First-principles data

H6SiC2P2O6 (space group P63, hexagonal) by r2SCAN+rVV10 -> density 1.98 g/cm³, decomposition energy (negative if stable) -6 meV atom⁻¹, cohesive energy per atom 4.87 eV atom⁻¹
I9In4Na5 (space group I4/mmm, tetragonal) by r2SCAN+rVV10 -> density 4.31 g/cm³, decomposition energy (negative if stable) 43 meV atom⁻¹, cohesive energy per atom 2.64 eV atom⁻¹
Bi2O4Sr (space group R-3m, rhombohedral) by r2SCAN+U -> density 6.88 g/cm³ [measured: Bi2O4Sr (C2/m): density 7.392 g/cm³ (from XRD lattice parameters)]
CoO3Te (space group R-3, rhombohedral) by r2SCAN+U+rVV10 -> density 5.34 g/cm³, decomposition energy (negative if stable) 31 meV atom⁻¹
CLu2MgSi (space group Cmcm, orthorhombic) by r²SCAN -> density 7.31 g/cm³, decomposition energy (negative if stable) 91 meV atom⁻¹, cohesive energy per atom 4.99 eV atom⁻¹, electronic DOS g(EF) 0.33 per eV per atom
N2O3Si3 (space group Cmc21, orthorhombic) by r²SCAN -> density 2.77 g/cm³, decomposition energy (negative if stable) 6 meV atom⁻¹, cohesive energy per atom 6.28 eV atom⁻¹
Al7Ta16NbO48 (space group Cm) by r²SCAN -> density 8.41 g/cm³, cohesive energy per atom 7.14 eV atom⁻¹
AgOsPt (space group R-3m, rhombohedral) by r²SCAN -> density 17.77 g/cm³, decomposition energy (negative if stable) 77 meV atom⁻¹, cohesive energy per atom 5.53 eV atom⁻¹, electronic DOS g(EF) 0.72 per eV per atom
K2C6ON8 (space group Fddd) by r²SCAN -> density 2.21 g/cm³, decomposition energy (negative if stable) 61 meV atom⁻¹, cohesive energy per atom 5.51 eV atom⁻¹
ordered RbIrPtGe0.75Si0.25As (space group P4mm, tetragonal) by r²SCAN -> density 8.71 g/cm³
Ru8Sn5Ta3 (space group P4/mmm, tetragonal) by r²SCAN -> density 12.48 g/cm³, decomposition energy (negative if stable) 33 meV atom⁻¹, cohesive energy per atom 5.92 eV atom⁻¹, electronic DOS g(EF) 0.43 per eV per atom
MnNiAl2 (space group I4/mmm) by r²SCAN -> density 5.46 g/cm³, decomposition energy (negative if stable) 82 meV atom⁻¹, cohesive energy per atom 4.18 eV atom⁻¹, electronic DOS g(EF) 0.56 per eV per atom
Ag3AsSe4 (space group I-42m, tetragonal) by r²SCAN -> density 5.67 g/cm³, decomposition energy (negative if stable) 35 meV atom⁻¹, cohesive energy per atom 2.80 eV atom⁻¹
KOTe2Ti2 (space group P4/mmm, tetragonal) by r2SCAN+rVV10 -> density 4.84 g/cm³, decomposition energy (negative if stable) -36 meV atom⁻¹, cohesive energy per atom 4.79 eV atom⁻¹, electronic DOS g(EF) 0.25 per eV per atom
Al4MgSb5 (space group I-4, tetragonal) by r²SCAN -> density 4.06 g/cm³, decomposition energy (negative if stable) 80 meV atom⁻¹, cohesive energy per atom 3.10 eV atom⁻¹, electronic DOS g(EF) 0.41 per eV per atom
Ga3Ir6Mn4 (space group I4/mmm, tetragonal) by r²SCAN -> density 14.35 g/cm³, decomposition energy (negative if stable) 68 meV atom⁻¹, cohesive energy per atom 5.34 eV atom⁻¹, electronic DOS g(EF) 0.45 per eV per atom
Cd7Hg8O16Pd (space group P-1, triclinic) by HSE -> density 8.69 g/cm³, decomposition energy (negative if stable) 33 meV atom⁻¹
Cr3Ga4Te12Zn2 (space group C2/m, monoclinic) by r2SCAN+rVV10 -> density 5.69 g/cm³, decomposition energy (negative if stable) 6 meV atom⁻¹, cohesive energy per atom 3.15 eV atom⁻¹, electronic DOS g(EF) 0.23 per eV per atom
INbO9TiV2 (space group P4/n, tetragonal) by r2SCAN+rVV10 -> density 3.89 g/cm³, cohesive energy per atom 6.08 eV atom⁻¹
Bi4Nb10O36TcTe (space group P1, triclinic) by r²SCAN -> density 6.36 g/cm³, decomposition energy (negative if stable) 20 meV atom⁻¹, cohesive energy per atom 5.93 eV atom⁻¹
CuO3Ta (space group C2/m, monoclinic) by GGA-PBEsol -> density 7.04 g/cm³, decomposition energy (negative if stable) 44 meV atom⁻¹
AsS3 (space group P1, triclinic) by r2SCAN+rVV10 -> density 2.73 g/cm³, decomposition energy (negative if stable) 54 meV atom⁻¹, cohesive energy per atom 3.13 eV atom⁻¹
MoO5Po (space group P-1, triclinic) by r²SCAN -> density 6.67 g/cm³, cohesive energy per atom 4.79 eV atom⁻¹
Ti2SiC (space group P63/mmc) by r2SCAN+rVV10 -> density 4.41 g/cm³, decomposition energy (negative if stable) 34 meV atom⁻¹, cohesive energy per atom 6.47 eV atom⁻¹, electronic DOS g(EF) 0.38 per eV per atom
Cu2O3Sr (space group Cmmm, orthorhombic) by r2SCAN+U -> density 5.50 g/cm³, decomposition energy (negative if stable) 10 meV atom⁻¹
Gd2O2Se3V2 (space group C2/m, monoclinic) by r²SCAN -> density 6.91 g/cm³, decomposition energy (negative if stable) 67 meV atom⁻¹, cohesive energy per atom 5.66 eV atom⁻¹
BiHf7O16 (space group P1) by r²SCAN -> density 10.36 g/cm³, decomposition energy (negative if stable) 53 meV atom⁻¹, cohesive energy per atom 7.26 eV atom⁻¹
AgBe6Au11O24 (space group Cm) by r2SCAN+rVV10 -> density 8.82 g/cm³, decomposition energy (negative if stable) 81 meV atom⁻¹, cohesive energy per atom 4.18 eV atom⁻¹
Bi6Hf9Te16 (space group P-3, trigonal) by r2SCAN+rVV10 -> density 8.14 g/cm³, decomposition energy (negative if stable) 45 meV atom⁻¹, cohesive energy per atom 4.46 eV atom⁻¹, electronic DOS g(EF) 0.28 per eV per atom
CsLuN8Sc4Zr2 (space group R-3m, rhombohedral) by r²SCAN -> density 6.15 g/cm³, decomposition energy (negative if stable) 34 meV atom⁻¹, cohesive energy per atom 6.28 eV atom⁻¹
B2Ta2Tc (space group P4/mbm, tetragonal) by r²SCAN -> density 13.53 g/cm³, decomposition energy (negative if stable) -31 meV atom⁻¹, cohesive energy per atom 7.67 eV atom⁻¹, electronic DOS g(EF) 0.37 per eV per atom
Al2BiPd2Rh (space group P4/nmm, tetragonal) by GGA-PBEsol -> density 9.52 g/cm³, decomposition energy (negative if stable) 56 meV atom⁻¹, electronic DOS g(EF) 0.25 per eV per atom